| compound | symmetry | system | theory | remark | static permittivity | expt. |
|---|---|---|---|---|---|---|
| cubic tin disulfide | Fd-3m | uniaxial strain ε = -1% along [110] | DFT-PBEsol | doubtful | 14 | unstrained SnS2 (P-3m1): static permittivity = 17.8 (in the basal plane, infrared reflectivity) |
| InGaO3 II | - | - | DFT-PBEsol | - | 13 | - |
| cubic sodium molybdate | - | +1% strain along the [001] axis, no transverse cell relaxation | DFT-PBEsol | - | 7 | unstrained Na2MoO4 (Fd-3m): static permittivity = 4.1 (ceramic, microwave, 13.394 GHz) |
| tetragonal AlGaN2 (aluminum gallium nitride) | P4/mmm | +1% strain along the [110] axis, no transverse cell relaxation | DFT-PBEsol | - | 33 | - |
| trigonal MgZnO2 (magnesium zinc oxide) | P3m1 | at p = 4 GPa | DFT-PBEsol | - | 7 | - |
| GaAl4Sb5 | Imm2 | +1.5% biaxial strain in the (100) plane | DFT-PBEsol | doubtful | 15 | - |
| willemite-II silicon nitride | I-43d | -4.5% (110) biaxial strain, out-of-plane dimension fixed | DFT-PBEsol | - | 10 | unstrained Si3N4 (phase not stated): static permittivity = 7 (298 K) |
| zinc-blende ZnS | F-43m | -0.5% uniaxial strain along [110] | DFT-PBE | - | 9 | unstrained ZnS (sphalerite, F-43m): static permittivity = 8.3 (at 10^12 Hz) |
| rhombohedral AlB3N4 | R3m | at p = 4.5 GPa | DFT-PBE | - | 9 | - |
| rhombohedral KNbO3 | R3m | - | DFT-PBE | - | 28 | KNbO3 (perovskite, Amm2): static permittivity = 700 (298 K) |
| monoclinic AlInN2 (aluminum indium nitride) | Cm | (001) in-plane biaxial strain of +1.5% | DFT-r2SCAN | - | 10 | - |
| Ge3N4 | I-43d | - | DFT-PBEsol | - | 12 | Ge3N4 (phase not stated): static permittivity = 6.5 (film) |